[PBEsol] Ir (Fm-3m), interstitial He at the 1/2⟨110⟩ 60° dislocation, Burgers vector 1/2⟨110⟩, line along ⟨110⟩, glide plane (111), one defect per 8.1 Å of line: distance between He and its closest neighboring atom in the bulk = 1.73 Å, Löwdin atomic charge on He (bulk) = 0.20 e
[PBEsol] Mo (Im-3m, No. 229), He interstitial at the 1/2⟨111⟩ screw dislocation, b = 1/2⟨111⟩, line direction ⟨111⟩, defect spacing of 8.1 Å along the line: distance between He and its closest neighboring atom in the bulk = 1.9 Å, Löwdin atomic charge on He (bulk) = 0.23 e